Computed values

Formula	Space group	System	Functional	Electron band mass [m_0]
AuCs3Ge4	Pmmn, orthorhombic	uniaxial strain ε = -1.5% along [010]	LAK	0.71